DFT results

## LaIrIn4 (Pmma)
r²SCAN results
small-sphere absorption in water over the 400–700 nm range: 13 μm²/μm³
small-sphere absorption in water over the 700–1350 nm range: 2.9 μm²/μm³

## Sc2PtZn (P4/mmm)
r²SCAN results
small-sphere absorption in water over the 400–700 nm range: 24 μm²/μm³
small-sphere absorption in water over the 700–1350 nm range: 6.7 μm²/μm³

## SrPtAl2Ge (I4mm)
r²SCAN results
small-sphere absorption in water over the 400–700 nm range: 12 μm²/μm³
small-sphere absorption in water over the 700–1350 nm range: 7.1 μm²/μm³

## AlTeSe4 (P2/m)
r2SCAN+rVV10 results
small-sphere absorption in water over the 400–700 nm range: 7.9 μm²/μm³
small-sphere absorption in water over the 700–1350 nm range: 4.2 μm²/μm³

## BaYGa2 (P4/mmm)
r²SCAN results
small-sphere absorption in water over the 400–700 nm range: 18 μm²/μm³
small-sphere absorption in water over the 700–1350 nm range: 6.1 μm²/μm³

## CaNi4Cu8 (I4/mmm)
r²SCAN results
small-sphere absorption in water over the 400–700 nm range: 18 μm²/μm³
small-sphere absorption in water over the 700–1350 nm range: 5.2 μm²/μm³

## La2InAl3 (Fmmm)
r²SCAN results
small-sphere absorption in water over the 400–700 nm range: 15 μm²/μm³
small-sphere absorption in water over the 700–1350 nm range: 5.6 μm²/μm³

## CoPd6Cu (Fm-3m)
r²SCAN results
small-sphere absorption in water over the 400–700 nm range: 16 μm²/μm³
small-sphere absorption in water over the 700–1350 nm range: 3.2 μm²/μm³

## ScPtZn11 (C2/m)
r²SCAN results
small-sphere absorption in water over the 400–700 nm range: 13 μm²/μm³
small-sphere absorption in water over the 700–1350 nm range: 4.0 μm²/μm³

## CaAg5In (I-4m2)
r²SCAN results
small-sphere absorption in water over the 400–700 nm range: 28 μm²/μm³
small-sphere absorption in water over the 700–1350 nm range: 2.5 μm²/μm³

## ZnZr4N2S (P-6m2)
r²SCAN results
small-sphere absorption in water over the 400–700 nm range: 18 μm²/μm³
small-sphere absorption in water over the 700–1350 nm range: 4.6 μm²/μm³

## Sc2PdPt3Si4 (P-4m2)
r²SCAN results
small-sphere absorption in water over the 400–700 nm range: 16 μm²/μm³
small-sphere absorption in water over the 700–1350 nm range: 8.3 μm²/μm³

## La5IrIn2 (Pbam)
r²SCAN results
small-sphere absorption in water over the 400–700 nm range: 22 μm²/μm³
small-sphere absorption in water over the 700–1350 nm range: 6.1 μm²/μm³

## NbSnSb (Fmmm)
r²SCAN results
small-sphere absorption in water over the 400–700 nm range: 7.9 μm²/μm³
small-sphere absorption in water over the 700–1350 nm range: 4.3 μm²/μm³

## ScRu2Ge (P4/mmm)
r²SCAN results
small-sphere absorption in water over the 400–700 nm range: 10 μm²/μm³
small-sphere absorption in water over the 700–1350 nm range: 8.5 μm²/μm³

## Sr2Ga2Ge3 (Cmcm)
r²SCAN results
small-sphere absorption in water over the 400–700 nm range: 15 μm²/μm³
small-sphere absorption in water over the 700–1350 nm range: 5.4 μm²/μm³

## ScRu2RhGa4 (R-3m)
r²SCAN results
small-sphere absorption in water over the 400–700 nm range: 14 μm²/μm³
small-sphere absorption in water over the 700–1350 nm range: 5.8 μm²/μm³

## LaMgZn2 (P63/mmc)
r²SCAN results
small-sphere absorption in water over the 400–700 nm range: 16 μm²/μm³
small-sphere absorption in water over the 700–1350 nm range: 3.8 μm²/μm³

## Sc2ZnAl3 (Fmmm)
r²SCAN results
small-sphere absorption in water over the 400–700 nm range: 15 μm²/μm³
small-sphere absorption in water over the 700–1350 nm range: 5.5 μm²/μm³

## Ba2Cu12Zn5 (R-3m)
r²SCAN results
small-sphere absorption in water over the 400–700 nm range: 23 μm²/μm³
small-sphere absorption in water over the 700–1350 nm range: 2.9 μm²/μm³

## MgRh5Zn4 (P4/mmm)
r²SCAN results
small-sphere absorption in water over the 400–700 nm range: 21 μm²/μm³
small-sphere absorption in water over the 700–1350 nm range: 6.4 μm²/μm³

## Ag3IrBr8 (R-3m)
r2SCAN+rVV10 results
small-sphere absorption in water over the 400–700 nm range: 5.8 μm²/μm³
small-sphere absorption in water over the 700–1350 nm range: 8.6 μm²/μm³

## LaMg2AuSn (I4mm)
r²SCAN results
small-sphere absorption in water over the 400–700 nm range: 19 μm²/μm³
small-sphere absorption in water over the 700–1350 nm range: 4.5 μm²/μm³

## IrAgZn4 (C2/m)
r²SCAN results
small-sphere absorption in water over the 400–700 nm range: 18 μm²/μm³
small-sphere absorption in water over the 700–1350 nm range: 5.1 μm²/μm³

## Ba3In9Sn2 (Immm)
r²SCAN results
small-sphere absorption in water over the 400–700 nm range: 14 μm²/μm³
small-sphere absorption in water over the 700–1350 nm range: 4.4 μm²/μm³

## BiHfSe (P3m1)
r2SCAN+rVV10 results
small-sphere absorption in water over the 400–700 nm range: 20 μm²/μm³
small-sphere absorption in water over the 700–1350 nm range: 3.8 μm²/μm³

## BaCa3Ni (Pmn2_1)
r2SCAN+rVV10 results
small-sphere absorption in water over the 400–700 nm range: 44 μm²/μm³
small-sphere absorption in water over the 700–1350 nm range: 7.2 μm²/μm³

## Sc6Ge2BiSe3 (C2/m)
r²SCAN results
small-sphere absorption in water over the 400–700 nm range: 15 μm²/μm³
small-sphere absorption in water over the 700–1350 nm range: 5.0 μm²/μm³

## ZnSi2P3 (Imm2)
r²SCAN results
small-sphere absorption in water over the 400–700 nm range: 9.3 μm²/μm³
small-sphere absorption in water over the 700–1350 nm range: 4.3 μm²/μm³

## La2Cu4AuGe3 (P-4m2)
r²SCAN results
small-sphere absorption in water over the 400–700 nm range: 19 μm²/μm³
small-sphere absorption in water over the 700–1350 nm range: 5.9 μm²/μm³

## SrMgZn (P2_1/c)
r²SCAN results
small-sphere absorption in water over the 400–700 nm range: 29 μm²/μm³
small-sphere absorption in water over the 700–1350 nm range: 4.1 μm²/μm³

## La4Ni2GaGe4 (C2/m)
r²SCAN results
small-sphere absorption in water over the 400–700 nm range: 15 μm²/μm³
small-sphere absorption in water over the 700–1350 nm range: 5.0 μm²/μm³